DFT results

| compound | symmetry | case | functional | result | lab value |
|---|---|---|---|---|---|
| tetragonal Mo$_{4}$N$_{3}$ | I4/mmm, #139 | - | GGA-PBEsol | volume per atom 10.7 Å³/atom | - |
| K3P | P63/mmc | +1.2% biaxial strain in the (0001) plane | r²SCAN | cell length a 5.745 Å; c 10.00 Å; crystal density 1.722 g/cm3; average nearest-neighbor distance 3.306 Å; distance from potassium to the closest atom in its first coordination shell 3.303 Å; longest K bond length in the first coordination shell 3.726 Å | unstrained K3P (Na3As type, P63/mmc): a = 5.691, c = 10.05 Å |